Sc3SiN, (100) film, about 9 Å thick (on the ordered crystal's own axes), with Ga for the outermost Sc by HSE06 -> calculated electronic band gap 0.0 eV
SrZrO3 (space group C2/c), (001) surface, 11.1 Å film by HSE06 -> calculated electronic band gap 4.8 eV
ZrCu2Ga (space group Fm-3m), (110) surface, 4.3 Å film by PBEsol -> calculated electronic band gap 0.0 eV
CuSnBiTe3 (space group P21/m), (010) surface, 8.5 Å film by PBEsol -> calculated electronic band gap 0.7 eV